With PBEsol (partly with r²SCAN force constants) + T-matrix and Boltzmann transport, we obtain for In on B's site in cubic BAs in F-43m (neutral) (remark: the same calculation in r2SCAN missed its lab check; from a small supercell, whose images affect the defect strongly) a phononic thermal conductivity at 300 K with 1 × 10¹⁷ defects per cubic centimeter of 1230 W/m-K, a lattice thermal conductivity κ_L (300 K, 1e18 defects/cm³) of 1060 W/m-K, a phononic thermal conductivity at 300 K with 1 × 10¹⁹ defects per cubic centimetre of 505 W/m-K, a phonon thermal conductivity at 300 K and a defect density of 1 × 10²⁰ cm⁻³ of 134 W/m-K and a phonon thermal conductivity at 300 K and a defect density of 1 × 10²¹ cm⁻³ of 40.5 W/m-K. Calculations on the third transition state in the aqueous cleavage of the Si-N bond of Si(OH)3-NHSi(OH)3 (a cluster model of silicon nitride) by F⁻ (3 further explicit waters, etchant at 1 mol/L, associative path; at this point: Si-N breaks and H transfer) with ωB97M-V/SMD//B3LYP-D4 yield a Si-N WBO (bond to leaving group) of 0.12, an IAO partial charge of the central Si of 1.96 e and a leaving N atom charge (IAO) of -1.03 e. Calculations on the etch step (*O)SiF3 + HF(g) → *OH + SiF4(g) (HF breaking the last Si-O back bond; once the site has reacted with 2 HF) on amorphous SiO2 surface with an OH density of 4.1 nm⁻² (at a site where one Si atom starts bonded to F at 1.56, F at 1.57, F at 1.57, O at 1.60 Å, 1.45 nm² cell) with rev-vdW-DF2//r²SCAN+rVV10 (remark: not checked against measurements; one patch of a glass that a learned potential made; one site of one small amorphous model; the surface is metastable, as it has a lower form) yield an adsorption energy before reaction (negative if bound) of -0.50 eV, an energy of the separated products relative to the separated reactants of -0.07 eV, a minimum ΔE_rxn over the sites sampled (separated reactants → separated products) of -0.26 eV and a ΔE_rxn (separated reactants → adsorbed products, before desorption) of -0.38 eV. With G0W0@r²SCAN + r²SCAN relaxation energies, we obtain for an As-on-B substitution (AsB) in BN in F-43m, #216 (remark: an unsure finite-size correction; the host's gap may be too narrow; not converged with the cell's size; not checked against measurements) an E(+1/+2) - E_VBM of 4.43 eV. Calculations on a Ga-on-Si substitution (GaSi) in sinoite (Si2ON2) (with the pure elements as reservoirs) with r²SCAN with HSE06 band edges (remark: not checked against measurements) yield a formation energy ΔE_f with the Fermi level at the center of the bandgap of 2.28 eV and a favored charge state for the Fermi level at the gap center of -1 e. Calculations on an isolated slab with 6 metal-atom layers built from bulk ferroelectric Pca21 HfO2 in the (100) orientation (polar axis c, with 1 NH3 taken up on each face per 25 Å² cell) with one-shot HSE06 on r²SCAN+rVV10 orbitals and geometries (remark: this method missed its lab check; sensitive to the arrangement of H; the k-mesh can miss a band edge) yield an ionisation potential from the bulk valence band maximum at the higher-vacuum-level face of 7.49 eV and an ionisation potential from the bulk valence band maximum at the lower-vacuum-level face of 6.27 eV. Calculations on CH3CHCH3 adsorbed on Si-terminated TiSi2(111) (Strukturbericht C54) with rev-vdW-DF2 yield a shortest interfacial C–Si bond, adsorbate C to surface Si of 1.94 angstrom and a longest intra-adsorbate C-C bond length of 1.54 angstrom. Calculations on gaseous CHFClI (name: chlorofluoroiodomethane) with B2GP-PLYP-D3(BJ)//ωB97X-D3(BJ) (remark: not checked against measurements; not a one-electron transition, so may not be a spectrum's first strong band) yield a VDE (anion optimizes to a loose complex of fragments) of 3.36 eV. With transition-state theory on ωB97M-V//PBE0-D3(BJ), we obtain for the gas-phase reaction B(tBu)3 → BH(tBu)2 + Me2C=CH2 (remark: not checked against measurements) a decadic logarithm of k∞ in s⁻¹ at a temperature of 200 °C of -1.1, a decadic logarithm of k∞ in s⁻¹ at a temperature of 300 °C of 1.4 and a decadic logarithm of k∞ in s⁻¹ at a temperature of 400 °C of 3.2. Calculations on monoclinic P21/c ZrO2 with 3.12% anion-site N doping and 1.56% of O sites vacant for charge compensation (clamped to the polar phase's (111) plane at 0% biaxial strain, in its own lowest orientation, Zr32O61N2 cell) with r²SCAN+rVV10 (remark: not checked against measurements; the monoclinic phase is strongly distorted) yield a pseudocubic lattice parameter, shortest axis of 5.101 angstrom, a pseudocubic lattice parameter b_pc, with a_pc ≤ b_pc ≤ c_pc of 5.190 angstrom and a largest pseudocubic lattice parameter of 5.394 angstrom. Calculations on rutile TiO2 with 1 Ti replaced by Be and 1 oxygen vacancy in a supercell of 12 formula units (lowest arrangement found, stress-free, space group P1, the ideal rutile cell's axes a ≤ b, single domain at 0 K and fixed strain) with r²SCAN+rVV10 with PBEsol's Born charges and ε∞ (remark: this method missed its lab check; the cell is polar, so this may be a frozen ferroelectric's response; undoped rutile TiO2 comes out much too soft) yield an ε_r along c between E = −1 and +1 MV/cm of 150, a field-induced polarization at 1 MV/cm along c (stiffer field polarity) of 12.69 μC/cm2, an energy storage density at 1 MV/cm in the stiffer direction along the c axis of 5.54 J/cm³, a ΔP_c at 1 MV/cm (E ∥ c, softer sense) of 13.73 μC/cm2 and an electrostatic energy density stored under a field of 1 MV/cm applied in the softer sense of the c axis of 6.13 J/cm³. With scalar-relativistic ωB97M-V, we obtain for a pair of neutral Cr and In atoms in vacuum (lowest electronic state found, relative to the separate atoms) (remark: not checked against measurements) a two-body interaction energy at 1.2 Å separation of 68.91 eV, a two-body interaction energy at 1.3 Å separation of 46.09 eV, a two-body interaction energy at 1.4 Å separation of 30.76 eV, a two-body interaction energy at 1.5 Å separation of 20.59 eV, a two-body interaction energy at 1.6 Å separation of 13.83 eV and a two-body interaction energy at 1.8 Å separation of 6.021 eV.